Formula; Space group; System; Method; Remark; Result; measured
Al2SbAs; Pmn21; -; r²SCAN+rVV10; -; B0 66 GPa; -
SbAsTeSe2; P21/c; start: r²SCAN; GW (G0W0 from r²SCAN); -; calculated bandgap 1.1 eV; -
Ni3Al2Ge2; R-3m; (0001) slab, spin polarization neglected; PBEsol; -; E_surf 0.6 J/m2; -
Zn2(NH2)F3; Pmn21; -; r2SCAN; -; "EST(h⁺) 1.04 eV; depth of the in-gap state of the self-trapped hole 2.32 eV"; -
perovskite gadolinium orthogallate; -; (0 1 0) slab, against: SiC; band alignment (HSE06, as a correction to r²SCAN); about 0.8 eV more on a face of like energy; HSE06 conduction band offset relative to cubic SiC 2.32 eV; -
YCd(OH)3Cl2; P21/m; (001) surface; HSE06, as a correction to r²SCAN+rVV10; -; "ionization energy (HSE06) 8.82 eV; depth of the HSE06 conduction band edge below the vacuum level at the most stable surface 6.12 eV"; -
KBa2BiI2; P4/mmm; -; r²SCAN+rVV10; -; "shear elastic modulus 9 GPa; Young's modulus 24 GPa"; -
V2Mo3O12; Pbcn; -; r²SCAN+U; -; "volumetric mass density 3.42 g/cm3; energy relative to competing phases 11 meV/atom"; -
Ag2CdSiTeS3; Cm; -; r²SCAN+rVV10; -; E_f -0.4 eV/atom; -
CrSnO4F2; C2/m; -; r²SCAN+rVV10; -; "volumetric mass density 4.19 g/cm3; energy relative to competing phases 72 meV/atom; cohesive energy Ec 4.51 eV/atom"; -
NaTiBi; I4/mmm; -; r²SCAN+rVV10; the magnetic order is undecided; "site magnetic moment (max.) 1.13 Bohr magnetons; magnetization 0.21 T; absolute DOS spin polarization at EF 66 %"; -
tungstic oxide; P-3c1; -; r2SCAN; -; E_f -2.3 eV/atom; WO3 (P21/c): formation enthalpy = -200.84 kcal/mol (298 K)
LaPd2Ga3; P6/mmm; (10-10) surface; RPBE; -; O adsorption energy (RPBE) -1.78 eV; -
Ca6La14BeSn7O42; R3; -; r2SCAN; -; volume per atom 14 A^3/atom; -
WAlGe; Fdd2; -; r2SCAN; -; "volumetric mass density 10.52 g/cm3; cohesive energy Ec 5.20 eV/atom; density of states at the Fermi level 0.45 per eV per atom"; -
gadolinium(III) iodide; R-3; -; HSE06; -; calculated bandgap 3.7 eV; -
W26C27; P-6m2; -; r2SCAN; -; "volumetric mass density 15.13 g/cm3; energy relative to competing phases 116 meV/atom; cohesive energy Ec 7.85 eV/atom; density of states at the Fermi level 0.19 per eV per atom"; -
NaYIr3Si3; P4/nmm; (001) surface; r2SCAN; -; work function 2.0 eV; -
Hf2Ni2AlSb; I-42d; -; HSE06; -; "calculated minimum direct band gap 0.65 eV; calculated band gap in the presence of spin-orbit coupling 0.58 eV"; -
MnIn17Ga18As35Se; Pm; -; r²SCAN+rVV10; -; energy relative to competing phases 29 meV/atom; -
La2TiVO6; P21/c; (111) surface; PET-MAD, on structures that it relaxed and DFT didn't; on (111), C next to V, H to La and V; MLIP energy of adjacent coadsorbed CH4 fragments (MLIP-relaxed structures) 0.27 eV; -
K2Cu2HfTe4; C2/m; -; r2SCAN; -; E_f -0.8 eV/atom; -
Rb2SnBr4; Cmmm; -; r²SCAN+rVV10; -; B0 12 GPa; -
Cu3TiO4; C2/m; (1 0 -1) slab; r2SCAN; -; adsorption energy of H2O calculated with this run's functional -0.61 eV; -
Li6Nb5WOF35; P1; (0 0 1) slab; band alignment in G0W0 (on r²SCAN's bands); from the mean of two unlike faces; "quasiparticle ionisation energy (IE) from G_0W_0 11.95 eV; depth of the G0W0 quasiparticle conduction band edge below the vacuum level 4.11 eV"; -
CuSe2O7; C2/c; -; r²SCAN+U+rVV10; -; calculated bandgap 2.5 eV; -
La4MgNi; F-43m; -; PBEsol; -; volume per atom 29 A^3/atom; -
TlCd2O2(BO3); P2/m; (1 1 1) slab; r2SCAN; -; work function 6.0 eV; -
osmium digermanide; C2/m; -; r2SCAN; -; "shear elastic modulus 119 GPa; Young's modulus 293 GPa"; -
copper zinc silicon sulfide; P-421m; -; r2SCAN; -; "shear elastic modulus 37 GPa; Young's modulus 98 GPa"; -
ordered Mg0.2Cd0.8Se; I-4; -; HSEsol; -; E_f -0.9 eV/atom; -
CrCoB; Pnma; (102) surface; r2SCAN; -; work function 4.2 eV; -